DFT-PBEsol gives BaCdF4 (P4/mmm) (remark: doubtful: the cell and its end members may not have kept one structure) an energy relative to the composition-weighted average of CdF₂ and BaF₂ in their Fm3̄m forms of 69.00 meV/atom.